First-principles data

cubic ScRaO3 (space group Pm-3m) / DFT-r2SCAN / B_0: 124 GPa
tetragonal NbBa2O4 (space group I4/mmm) / r²SCAN+rVV10 / B_0: 128 GPa
KPtGa6 (space group P4/mmm) / r²SCAN+rVV10 / B_0: 69 GPa
cubic ReW3Zr2 (space group P4332) / DFT-r2SCAN / B_0: 234 GPa
monoclinic Hf2RbSbS6 (space group C2/m) / DFT-r2SCAN / B_0: 27 GPa
monoclinic Pt23Ti3Mg2 (space group P2/m) / DFT-r2SCAN / B_0: 233 GPa
PrClF2 (space group P-3m1) / r²SCAN+rVV10 / B_0: 46 GPa
monoclinic Re5In3Rb2O20 (space group C2) / DFT-r2SCAN / B_0: 20 GPa
orthorhombic PtPd2Nb (space group Pmmn) / DFT-r2SCAN / B_0: 228 GPa
rhombohedral GaCo4Ti3 (space group R-3m) / DFT-r2SCAN / B_0: 174 GPa
YCu6Ga6 (space group Immm) / DFT-r2SCAN / B_0: 121 GPa
Ca2PdAu (space group Amm2) / DFT-r2SCAN / B_0: 54 GPa
monoclinic PtZnTe4 (space group P2/m) / r²SCAN+D4 / B_0: 64 GPa
Y5Ge3C (space group P63/mcm) / DFT-r2SCAN / B_0: 81 GPa
trigonal Ti27N28 (space group P-3m1) / DFT-r2SCAN / B_0: 294 GPa
tetragonal Mg2Ba8Li6NF23 (space group I4/mmm) / DFT-r2SCAN / B_0: 78 GPa